{"formula": "FeCo₅Zn₂", "sg": "I4/mmm, no. 139", "case": "(100) facet, slab thickness = 3.9 Å", "xc": "PBEsol", "average DOS within approximately ±0.2 eV of the Fermi level [states/eV per atom]": 1.118, "spin polarization around the Fermi energy [%]": -72.72, "largest local magnetic moment (spin contribution) [Bohr magnetons]": 2.853}